compound; symmetry; system; method; result
Cd2S3Zn; No. 156; -; GGA-PBE; "lattice constant a 4.063 Å; lattice constant c 10.04 Å; density 4.472 g/cm³; mean distance to the nearest neighbour 2.456 Å; shortest distance between two atoms 2.348 Å"
AlGaIn2Sb4; No. 121; Mg_Ga defect, 1 out of 4; GGA-PBEsol; "lattice constant a 6.331 Å; lattice constant c 12.75 Å; mean distance from the doped site to its 4 nearest neighbours 2.765 Å; change in volume per atom 0.853 %"